With HSE06 on r2SCAN+rVV10 geometries, we obtain for zinc-blende-type AlN alloyed with Cr at a cation fraction of 16.7% (σ = 0, single SQS configuration, Al40Cr8N48) (remark: not checked against measurements) a highest filled level relative to the wurtzite phase's (aligned at the anions) of 0.45 eV and a lowest empty level relative to the wurtzite phase's (aligned at the anions) of -0.05 eV.

Calculations on layered hexagonal (held flat) GaN with Sc on 16.7% of the cation sites, with the dopants filling adjacent basal planes in turn (stress-free, Ga40Sc8N48 cell) with HSE06 on r2SCAN+rVV10 geometries (remark: not checked against measurements) yield a highest filled level relative to the wurtzite phase's (aligned at the anions) of 0.60 eV and a lowest empty level relative to the wurtzite phase's (aligned at the anions) of -0.30 eV.